Calculated properties

## monoclinic CoCu2Fe2 [P2/m]
PET-OMat-S (machine-learned potential) results
formation energy: 0.12 eV/atom

## orthorhombic Hf3Ru [Immm]
DFT-LDA results
remark: doubtful: it includes the strain energy of another functional's geometry
formation energy: -0.32 eV/atom

## rhombohedral As2BaCu4 [R-3m]
PET-OMat-S (machine-learned potential) results
formation energy: -0.33 eV/atom

## TaNbCr4 [F-43m]
MS-B86bl results
formation energy: 0.04 eV/atom

## hexagonal CPbV2 [P63/mmc]
LAK results
remark: doubtful: it includes the strain energy of another functional's geometry
formation energy: -0.13 eV/atom

## CsH2I [Pmmn]
SevenNet-0+D3(BJ) (machine-learned potential) results
remark: doubtful: it relaxed to a cell whose proportions differ from the given one's by over 8%
formation energy: -0.89 eV/atom

## tetragonal AuCu2Hg5 [I4/mmm]
MACE-MPA-0 (machine-learned potential) results
formation energy: 0.23 eV/atom

## monoclinic F8OW2 [C2/m]
DFT-LDA results
remark: doubtful: it includes the strain energy of another functional's geometry
formation energy: -2.63 eV/atom

## Hf3N4 [C2/m]
RPA@r2SCAN results
formation energy: -1.72 eV/atom

## monoclinic Ba4Bi5Zn [C2/m]
hybrid DFT (HSE06) results
formation energy: -0.82 eV/atom

## cubic InPt2Ti [Fm-3m]
DFT (PBEsol) results
formation energy: -0.66 eV/atom

## CdPbSe2 [P4/mmm]
DFT (r2SCAN) results
formation energy: -0.61 eV/atom

## rhombohedral In2MgO6Zn2 [R3m]
MACE-MPA-0 (machine-learned potential) results
formation energy: -1.80 eV/atom

## rhombohedral InO2Pd [R-3m]
DFT (r2SCAN) results
formation energy: -1.15 eV/atom

## rhombohedral CdS5Zn4 [R3m]
r2SCAN+D3(BJ) results
remark: doubtful: it includes the strain energy of another functional's geometry
formation energy: -0.97 eV/atom

## ZrSnTe4 [P2/m]
DFT (r2SCAN) results
remark: doubtful: it includes the strain energy of another functional's geometry
formation energy: -0.56 eV/atom

## GaAlSb2 [C2/m]
DFT (PBEsol) results
formation energy: -0.01 eV/atom

## tetragonal PbSnTe4Zn2 [I-4]
PET-OMAD-S (machine-learned potential) results
formation energy: -0.18 eV/atom

## AgZn2GaS4 [I-42m]
DFT (PBEsol) results
formation energy: -0.67 eV/atom

## orthorhombic MgO6PbTi2 [Pmm2]
LAK results
remark: doubtful: it includes the strain energy of another functional's geometry
formation energy: -2.86 eV/atom

## trigonal S3SeTiV [P3m1]
r2SCAN+D3(BJ) results
formation energy: -1.28 eV/atom

## Mo4Se5STe2 [P1]
HSE06+D3(BJ) results
formation energy: -0.68 eV/atom

## trigonal AsGaInSb [P3m1]
MACE-MPA-0 (machine-learned potential) results
formation energy: -0.17 eV/atom

## tetragonal CaCuP2Pd [I-4m2]
hybrid DFT (HSE06) results
formation energy: -0.83 eV/atom